DFT results

Compound & System & Functional & Remark & Result \\
\hline
beta-Si3N4 (0001) (clean surface) & W atom (in F3W; bonded to 3 F, and to 3 N of the surface) of the adsorbed product of the step WF5* → WF4* + F* (earlier: WF6 dissociates at its bond to F), coverage 0.67 per nm² & r2SCAN ΔSCF on r2SCAN+rVV10 geometries & not checked against measurements; the surface is metastable, as it has a lower form; the product may have lower forms; less sure, as electrons probably drifted into a level that the hole pulls down; less sure for a transition metal in a compound & core-level W 4f7/2 binding-energy shift (relative to W bonded to 6 F in gaseous WF6) -5.02 eV; final-state (screening) part of the W 4f7/2 shift (relative to W bonded to 6 F in gaseous WF6) -2.96 eV \\
hydroxylated MgO(111) surface with 13.1 bridging OH groups per nm² & W atom (bonded to 6 F, and to O of the surface) of intact adsorbed WF6, coverage 1.09 per nm² & r2SCAN ΔSCF on r2SCAN+rVV10 geometries & not checked against measurements; at best metastable, as a reacted form is lower; a bond of the surface opens; less sure, as electrons probably drifted into a level that the hole pulls down; less sure for a transition metal in a compound & core-level W 4f7/2 binding-energy shift (relative to W bonded to 6 F in gaseous WF6) -6.28 eV; final-state (screening) part of the W 4f7/2 shift (relative to W bonded to 6 F in gaseous WF6) -1.66 eV \\
bare Pnma-NiSi(010) (shortest cell edge along b) & W atom (in Cl4W; bonded to 4 Cl, and to Si and Ni of the surface) of reacted WCl5 (split into Cl4W (on Ni and Si) and Cl (on Si)), coverage 0.89 per nm² & PBEsol ΔSCF on r2SCAN+rVV10 geometries & not checked against measurements; the thin slab distorts; the surface is metastable, as it has a lower form; other products may be lower; about the mean of a spin-split line; less sure for a transition metal in a compound & core-level W 4f7/2 binding-energy shift (relative to W bonded to 6 F in gaseous WF6, after adding the adsorbate-free surface's work function) -8.59 eV \\
bare Ru(0001) & W atom (bonded to 4 N, and to Ru of the surface) of intact adsorbed W(NtBu)2(NMe2)2, coverage 0.63 per nm² & r2SCAN ΔSCF on r2SCAN+rVV10 geometries & not checked against measurements; partly dissociated, with a bond stretched by over 18%; at best metastable, as a reacted form is lower; less sure for a transition metal in a compound & core-level W 4f7/2 binding-energy shift (relative to W bonded to 4 N in gaseous W(NtBu)2(NMe2)2, after adding the adsorbate-free surface's work function) -0.80 eV; initial-state part of the W 4f7/2 shift (relative to W bonded to 4 N in gaseous W(NtBu)2(NMe2)2, after adding the adsorbate-free surface's work function) 1.88 eV; final-state (screening) part of the W 4f7/2 shift (relative to W bonded to 4 N in gaseous W(NtBu)2(NMe2)2, after adding the adsorbate-free surface's work function) -2.68 eV \\
amorphous InGaZnO4 surface at a coverage of 6.9 OH per nm² & W atom (in F4W; bonded to 4 F, and to 2 O of the surface) of the adsorbed product of the step O-H* + O-WF5* → (O)2WF4* + HF (earlier: WF6 binds at O-H and loses F as HF), coverage 0.86 per nm² & r2SCAN ΔSCF on r2SCAN+rVV10 geometries & not checked against measurements; one small patch, and a learned potential made the glass; the surface is metastable, as it has a lower form; the product may have lower forms; less sure, as electrons probably drifted into a level that the hole pulls down; less sure for a transition metal in a compound & core-level W 4f7/2 binding-energy shift (relative to W bonded to 6 F in gaseous WF6) -4.14 eV; final-state (screening) part of the W 4f7/2 shift (relative to W bonded to 6 F in gaseous WF6) -1.86 eV \\
adsorbate-free cubic-phase TaN(100) with structural distortion & W atom (in C12H30N4W; bonded to 4 N, and to N of the surface) of reacted W(NtBu)2(NMe2)2 (split into C10H24N3W (on N and Ta) and C2H6N (on Ta)), coverage 0.65 per nm² & RPBE ΔSCF on r2SCAN+rVV10 geometries & not checked against measurements; the thin slab distorts; the surface is metastable, as it has a lower form; the slab is probably too thin, so it may be 0.4 eV off; other products may be lower; less sure for a transition metal in a compound & core-level W 4f7/2 binding-energy shift (relative to W bonded to 4 N in gaseous W(NtBu)2(NMe2)2, after adding the adsorbate-free surface's work function) -2.24 eV \\
hydroxylated α-Al2O3(0001) (15.3 bridging OH/nm²) & W atom (in F4W; bonded to 4 F, and to 3 O of the surface) of the adsorbed product of the step O-H* + O-WF5* → (O)2WF4* + HF (earlier: WF6 binds at O-H and loses F as HF), coverage 0.73 per nm² & PBEsol ΔSCF on r2SCAN+rVV10 geometries & not checked against measurements; the product may have lower forms; less sure, as electrons probably drifted into a level that the hole pulls down; less sure for a transition metal in a compound & core-level W 4f7/2 binding-energy shift (relative to W bonded to 6 F in gaseous WF6) -5.03 eV \\